Simulation summary

formula  system  functional  remark  result
amorphous SiO2 with 4.1 OH per nm²  reaction CH3O3S* + H2O → MeSO3H + OH* at a full inhibitor layer of methanesulfonic acid (bound by MeSO3H + OH* → CH3SO3* + H2O; 3.4 per nm²), 1.45 nm² cell, gas at 10 Pa  transition-state theory on HSE06-D3(BJ)//r2SCAN+rVV10  r2SCAN+rVV10 missed its lab check on layers' densities and losses; one patch of a glass that a learned potential made; the slab has a lower form  Arrhenius activation energy of the reaction from the adsorbed state at 250 °C 0.96 eV; log k (base 10, k in s⁻¹) for the surface reaction from the adsorbed state at 250 °C 1.3; log10(k_−1/s⁻¹) for the reverse step at 250 °C 6.2; −kB d ln k_des/d(1/T) of the gaseous product at 250 °C 0.63 eV; log10 of the desorption rate constant of the gaseous product in s⁻¹ at 250 °C 11.6; log10 of the reactive sticking probability at 250 °C -9.5
amorphous Si3N4 with surface densities of 4.3 NH2 and 4.3 NH per nm²  reaction N-H* + MoCl5 → N-MoCl4* + HCl at a full inhibitor layer of benzotriazole (bound by benzotriazole + NH2* → C6H4N3* + NH3; 3.4 per nm²), less one molecule per cell,, 1.16 nm² cell, gas at 10 Pa  transition-state theory on rev-vdW-DF2//r2SCAN+rVV10  not checked against measurements; from a constrained structure, not a true saddle; its edge-sharing tetrahedra may be unusually reactive; one patch of a glass that a learned potential made; the products lie above the transition state; the slab has a lower form; with estimated vibrations  Arrhenius activation energy of the reaction from the adsorbed state at 400 °C 0.52 eV; log k (base 10, k in s⁻¹) for the surface reaction from the adsorbed state at 400 °C 9.3; log10 of the reactive sticking probability at 400 °C -2.2